First-principles data

formula	symmetry	system	theory	computed E_gap [eV]
β-Zn2V2O7	C2/m	+3.6% shear strain between [010] and [100]	DFT-HSE06	3.91